{"formula": "ordered Hg₀.₁₂₅Cd₀.₈₇₅S₀.₇₅Se₀.₂₅", "sg": "P3m1", "xc": "r2SCAN-L", "volume [Å³/atom]": 27}
{"formula": "WNi8", "sg": "I4/mmm", "case": "+2.4% uniaxial strain along [100]", "xc": "PET-OMat-S (machine-learned potential)", "energy relative to the unstrained cell [meV/atom]": 4.699, "uniaxial stress, positive in tension [GPa]": 5.330}